First-principles data

Crystal  Method  Remark  Em(Cr_i) along [001], interstitial or interstitialcy [eV]  Em(Cr_i) along [1-30], interstitial or interstitialcy [eV]
Cr diffusion along the Σ5 (310)[001] symmetric tilt grain boundary in fcc Au  DFT-PBEsol  the same calculation in r2SCAN missed its lab check; may depend on the cell's width; metastable, as the host can rebuild around the defect  0.37  0.58